gaseous SbMe2(OiPr), name: isopropoxodimethylantimony by ωB97M-V//ωB97X-D3(BJ) -> antimony 5p content of the orbital vacated by vertical electron removal 44 %, oxygen 2p content of the orbital vacated by vertical electron removal 17 %, antimony 5s content of the orbital vacated by vertical electron removal 15 %, carbon 2p content of the orbital vacated by vertical electron removal 14 %, hydrogen 1s content of the orbital vacated by vertical electron removal 6 %, r.m.s. radius of the orbital that loses an electron on vertical ionisation 1.9 angstrom